When the La$_{3}$Pd$_{2}$Ag (11$\bar{2}$0) surface [R$\bar{3}$c] (7.7-Å-thick slab) is calculated with r2SCAN, the ⟨d$_{NN}$⟩ is 2.882 Å and the shortest interatomic distance is 2.799 Å.
We ran rVV10 on Cr on the Pt site (next to 6 Se) in Pt$_{4}$S$_{4}$Se$_{3}$Te [P3m1] (1/12 substitution) and found that its electronic density of states near the Fermi level (within about 0.4 eV) is 0.234 states/eV per atom, its spin polarisation of the electronic states near the Fermi level is 10.11 %, its net spin magnetisation per cell is 2.862 Bohr magnetons and its maximum atom-resolved spin moment is 2.746 Bohr magnetons.
We ran rVV10 on an ultrathin sheet of TaMoReSe$_{6}$ [Cm] (N = 3 layers) and found that its energy of cleavage is 0.49 J m⁻².
We ran PBEsol+DMFT on Mn on the Ti site (site 1 of 2) in Zr$_{2}$Ti$_{4}$CrN$_{7}$ [I4/mmm] (dopant: Mn, 12.5%) (remark: not the ground state) and found that its maximum PM-phase persistent d-shell moment is 4.351 Bohr magnetons and its max. d-shell μ$_{inst}$ is 4.436 Bohr magnetons.
We ran r2SCAN+SOC on the Ru$_{3}$Pt$_{2}$Ag (0 1 0) surface [Cm] (8.1-Å-thick slab) (remark: doubtful: it includes the strain energy of another functional's geometry) and found that its surface energy σ is 2.29 J m⁻².
We ran r2SCAN on a neutral Sc monovacancy (site 3 of 3) in Sc$_{8}$C$_{5}$ [C2/m] (26-atom supercell, Sc-rich conditions) and found that its E$_{f}$ is 4.37 eV.
We ran PBEsol on Cu on the Fe site in orthorhombic FeB$_{4}$ (1/8 substitution) and found that its electronic density of states near the Fermi level (within about 0.4 eV) is 0.340 states/eV per atom.
When the PdCu$_{8}$ (1 0 0) surface [I4/mmm] (11.5-Å-thick slab) is calculated with SevenNet-0 (machine-learned potential), the surface energy σ is 1.54 J m⁻².
When a neutral Zr vacancy (site 1 of 3) in Zr3Ta3Al2C4 [P3m1] (36-atom cell) is calculated with r2SCAN, the mean radial shift ⟨Δr⟩ of the defect's first neighbours (negative if inward) is 0.114 Å and the largest displacement magnitude among host-lattice atoms is 0.119 Å.
We ran PBEsol on LaCdGa$_{2}$Al$_{4}$ [P4/mmm] and found that its stiffness matrix element C33 is 136.2 GPa, its stiffness matrix element C44 is 53.82 GPa, its ν$_{VRH}$ is 0.281, its longitudinal sound velocity v$_{l}$ (polycrystalline) is 4.862 km/s, its transverse wave speed c$_{T}$ in a polycrystalline solid is 2.683 km/s and its Debye temperature from elastic constants is 326.8 K.
When the (100) surface of YTiIr2Al [I-4m2] (4.0 Å film) is calculated with HSE06, the vacuum work function is 3.79 eV.
We ran r2SCAN on a neutral F self-interstitial in CuF$_{3}$ [Im$\bar{3}$] (calculated in a cell of 32 atoms) (remark: doubtful: the cells may differ in a second way, such as a distortion that only some of them made, so their differences needn't come from the stated change) and found that its electronic density of states near the Fermi level (within about 0.4 eV) is 0.413 states/eV per atom.